Crystal  Space group  Case  Functional  Remark  Result
GePoTe  P21/m  -  HSE06 hybrid DFT  doubtful  electronic density of states near the Fermi level (within about 0.2 eV) 0.245 states/eV per atom
TaZr2S2Se4  P3m1  -  DFT-LDA  -  electronic density of states near the Fermi level (within about 0.2 eV) 0.436 states/eV per atom
NbW8  I4/mmm  -  r2SCAN meta-GGA  -  electronic density of states near the Fermi level (within about 0.2 eV) 0.381 states/eV per atom
Ru2IrO6  P-3m1  -  HSE06 hybrid DFT  -  electronic density of states near the Fermi level (within about 0.2 eV) 0.217 states/eV per atom
CeLi2Zn3  P6/mmm  -  MS1  -  electronic density of states near the Fermi level (within about 0.2 eV) 0.665 states/eV per atom; spin polarization P close to the Fermi level 20.63 %; max. atomic spin moment ms 0.889 μB
CuTiNS  R-3m  in the CuHfNS lattice  r2SCAN meta-GGA  -  electronic density of states near the Fermi level (within about 0.2 eV) 0.270 states/eV per atom
BaCu4As2  R-3m  biaxially strained by +1.6% in the (0001) plane  DFT-LDA  -  electronic density of states near the Fermi level (within about 0.2 eV) 0.211 states/eV per atom
MnCo2InN  P4/mmm  +1.6% uniaxial strain along [001]  DFT (PBEsol)  -  electronic density of states near the Fermi level (within about 0.2 eV) 0.945 states/eV per atom; spin polarization P close to the Fermi level -17.20 %; max. atomic spin moment ms 2.422 μB; magnetocrystalline anisotropy energy (positive for an easy axis) -0.096 meV per atom; E_MCA/V (easy axis positive) -1.359 MJ/m³; μ_orb of the most magnetic element 0.019 μB
Nb3Mo3PbGe  R3  uniaxially strained by +1% along [0001]  r2SCAN meta-GGA  -  electronic density of states near the Fermi level (within about 0.2 eV) 0.422 states/eV per atom; strain energy Es 1.119 meV per atom; uniaxial tensile stress (negative in compression) 2.098 GPa
Al4Ni3Ag  P-4m2  uniaxially strained by +1.6% along [001]  WC  -  electronic density of states near the Fermi level (within about 0.2 eV) 0.335 states/eV per atom
Ni3Si  Pm-3m  +1% biaxial strain in the (110) plane  DFT-LDA  -  electronic density of states near the Fermi level (within about 0.2 eV) 0.534 states/eV per atom; average electron speed at the Fermi level 1.514 10⁵ m/s; strain energy Es 2.959 meV per atom; half-trace of the in-plane stress tensor (compression negative) 4.671 GPa
Lu2NiIrAl4  Amm2  -  DFT (PBEsol)  -  electronic density of states near the Fermi level (within about 0.2 eV) 0.538 states/eV per atom